Calculated properties

We ran HSE06 on Cl substituting for O in Mg2VO4 in Fd-3m (1 in 16) and found that its near-Fermi-level density of states (DOS, window half-width ≈ 0.4 eV) is 0.001 states/eV per atom, its total magnetic moment per cell is 5 Bohr magnetons and its maximum site-projected spin moment is 1.529 Bohr magnetons. When a neutral In vacancy in LaPd3In2 in P63/mmc (36-atom cell) is calculated with r²SCAN+SOC, the near-Fermi-level density of states (DOS, window half-width ≈ 0.4 eV) is 0.523 states/eV per atom. We ran r2SCAN on substitutional bromine on the sulfur site in Sc2InS in R-3m, rhombohedral (sublattice concentration 1/7) and found that its near-Fermi-level density of states (DOS, window half-width ≈ 0.4 eV) is 0.465 states/eV per atom. When neutral iridium on the titanium site in CaTi2IrO8 in Cmmm, orthorhombic (24 atoms per supercell) is calculated with LAK, the near-Fermi-level density of states (DOS, window half-width ≈ 0.4 eV) is 0.390 states/eV per atom. When a neutral Si vacancy in Ni4GeSi in P4mm (24-atom cell) is calculated with PBEsol, the near-Fermi-level density of states (DOS, window half-width ≈ 0.4 eV) is 0.609 states/eV per atom. When Sr3PdSn3Bi2 in P31m is calculated with r2SCAN, the near-Fermi-level density of states (DOS, window half-width ≈ 0.4 eV) is 0.451 states/eV per atom. When Ti3Ni4Zn in C2/m, monoclinic is calculated with HSE06, the near-Fermi-level density of states (DOS, window half-width ≈ 0.4 eV) is 0.606 states/eV per atom. We ran r2SCAN on Lu substituting for V in B2 VRu in Pm-3m (25% Lu) and found that its near-Fermi-level density of states (DOS, window half-width ≈ 0.4 eV) is 0.851 states/eV per atom. When Cu substituting for Au in Ba2Pd4AuGe3 in P-4m2 (1 in 4) is calculated with PBEsol, the near-Fermi-level density of states (DOS, window half-width ≈ 0.4 eV) is 0.540 states/eV per atom. We ran PBEsol on Ti4Fe3Pd in P4/mmm, tetragonal and found that its near-Fermi-level density of states (DOS, window half-width ≈ 0.4 eV) is 0.900 states/eV per atom, its electron spin polarization in an energy window around E_F is 14.27 % and its maximum site-projected spin moment is 0.460 Bohr magnetons. We ran r2SCAN on a neutral titanium monovacancy in TiV2Sn in P4_2/mmc, tetragonal (32 atoms per supercell) and found that its near-Fermi-level density of states (DOS, window half-width ≈ 0.4 eV) is 1.213 states/eV per atom. We ran r2SCAN on the neutral boron self-interstitial in Nb2FeB2 in P4/mbm, tetragonal (30 atoms per supercell) and found that its near-Fermi-level density of states (DOS, window half-width ≈ 0.4 eV) is 0.341 states/eV per atom, its electron spin polarization in an energy window around E_F is 10.97 %, its total magnetic moment per cell is 11.22 Bohr magnetons and its maximum site-projected spin moment is 2.163 Bohr magnetons. We ran HSE06 on substitutional germanium on the silicon site (next to 2 Fe and 7 Zr) in Zr3Fe2Si3 in Cmcm, orthorhombic (sublattice concentration 1/18) and found that its near-Fermi-level density of states (DOS, window half-width ≈ 0.4 eV) is 0.517 states/eV per atom. We ran HSE03 on Hf2Zr2TiN5 in I4mm, tetragonal and found that its near-Fermi-level density of states (DOS, window half-width ≈ 0.4 eV) is 0.321 states/eV per atom. We ran r²SCAN+rVV10 on a neutral O interstitial in Sc12TiIn3 in P4/mmm (32-atom cell) and found that its near-Fermi-level density of states (DOS, window half-width ≈ 0.4 eV) is 1.262 states/eV per atom. When Ga substituting for Si (9-fold site) in Zr5Si3 in Fmmm (1 in 12) is calculated with r2SCAN, the near-Fermi-level density of states (DOS, window half-width ≈ 0.4 eV) is 0.909 states/eV per atom. When Ta3Pd7Au2 in I4/mmm, tetragonal is calculated with BEEF-vdW, the near-Fermi-level density of states (DOS, window half-width ≈ 0.4 eV) is 0.501 states/eV per atom. When Ir2ZnAl in P4/mmm is calculated with HSE06, the near-Fermi-level density of states (DOS, window half-width ≈ 0.4 eV) is 0.188 states/eV per atom. When Ba4LaRu3O12 in C2/m, monoclinic is calculated with HSE06, the near-Fermi-level density of states (DOS, window half-width ≈ 0.4 eV) is 0.035 states/eV per atom, the electron spin polarization in an energy window around E_F is -1.42 % and the maximum site-projected spin moment is 1.661 Bohr magnetons. We ran HISS on HfWSi2C4 in P3m1 and found that its near-Fermi-level density of states (DOS, window half-width ≈ 0.4 eV) is 0.271 states/eV per atom. When a neutral scandium monovacancy in ScPt5P in P4/mmm, tetragonal (28 atoms per supercell) is calculated with LAK, the near-Fermi-level density of states (DOS, window half-width ≈ 0.4 eV) is 0.344 states/eV per atom. When Tl substituting for In in InCrO2 in R-3m (1 in 7) is calculated with PBEsol, the near-Fermi-level density of states (DOS, window half-width ≈ 0.4 eV) is 0.401 states/eV per atom, the electron spin polarization in an energy window around E_F is 76.25 %, the total magnetic moment per cell is 19.59 Bohr magnetons and the maximum site-projected spin moment is 2.465 Bohr magnetons. When substitutional nitrogen on the sulfur site (site 1 of 3) in NbW3S3Se5 in P3m1, trigonal (sublattice concentration 1/9) is calculated with GFN1-xTB (tight binding), the near-Fermi-level density of states (DOS, window half-width ≈ 0.4 eV) is 0.447 states/eV per atom. When Au substituting for Sb in famatinite Cu3SbS4 in I-42m (1 in 4) is calculated with HSE06, the near-Fermi-level density of states (DOS, window half-width ≈ 0.4 eV) is 0.184 states/eV per atom.